Computed values

compound & symmetry & case & method & remark & theoretical band gap [eV] & lab value \\
\hline
Zn$_4$KP$_3$ & R$\bar{3}$m, rhombohedral & - & DFT-r2SCAN & - & 0.74 & - \\
Rb4AuI3 & Cmmm & at 4 GPa & DFT-HSE06 & - & 3.99 & - \\
tantalum monoboride & Cmcm, orthorhombic & +1.6% biaxial strain in the (001) plane, other dimensions held & DFT (LDA) & - & 0.00 & unstrained TaB (Cmcm): band gap = 0 eV (a metal, no gap) \\
IrRh & I41/amd & - & HSE03 & - & 0.00 & - \\
NiLa$_2$Si & R3m, rhombohedral & on the lattice of La2NiGa & DFT-HSE06 & doubtful: it relaxed to a cell whose proportions differ from the given one's by over 8% & 0.00 & - \\
SnAu$_2$Mg & Fm$\bar{3}$m, cubic & - & r2SCAN+rVV10 & - & 0.00 & - \\
Li$_2$CsTeCl & I4mm, tetragonal & - & r2SCAN0 & - & 4.43 & - \\
ScNaO$_2$ & P6$_3$/mmc, hexagonal & - & DFT-PBEsol & - & 3.99 & - \\
Sc$_2$Y$_2$Ge$_2$N & I4/mmm, tetragonal & - & HISS & - & 0.00 & - \\
Ti4GaGe & P4/mmm & - & HISS+SOC & - & 0.00 & - \\
BiCoS & Pmn2$_1$, orthorhombic & - & r2SCAN-L & - & 0.00 & - \\
NiIrCo2 & F222 & - & HISS & doubtful: the cell isn't fully relaxed & 0.00 & - \\
V$_3$NbSc$_4$Si$_4$ & I$\bar{4}$2m, tetragonal & - & PBEsol+DMFT & - & 0.00 & - \\
ZnSc2ZrN4 & I-4 & - & r2SCAN+D3(BJ) & - & 2.98 & - \\
PdMoTi & P4/nmm, tetragonal & on the lattice of VMoPd & DFT-HSE06 & - & 0.00 & - \\
Mo$_3$TiZr$_2$N$_6$ & P312, trigonal & - & r2SCAN+SOC & - & 0.00 & - \\
MgHg2SSe2 & Immm & - & DFT-HSE06 & - & 0.00 & - \\
Cd$_3$BeTe$_3$Se & R3m, rhombohedral & - & DFT-HSE06 & - & 1.87 & - \\
Zn$_3$PCl$_3$ & Pm, monoclinic & - & RS-DDH & - & 3.45 & - \\
GeBi$_2$SeTe$_3$ & R3m, rhombohedral & +2.4% biaxial strain in the (11-20) plane & DFT-HSE06 & - & 0.24 & - \\
K2NaN9 & C2/m & - & DD-r2SCANH & - & 7.83 & - \\
indium monoiodide & Cmcm, orthorhombic & - & DFT-HSE06 & - & 1.87 & - \\
h-MgO & P63/mmc & +1.5% biaxial strain in the (11-20) plane & DFT-PBEsol & - & 3.20 & unstrained MgO (rock-salt, Fm-3m): band gap = 8.0 eV (approximate value) \\
Cu$_3$Pt$_2$ & R$\bar{3}$m, rhombohedral & - & DFT-PBEsol & - & 0.00 & - \\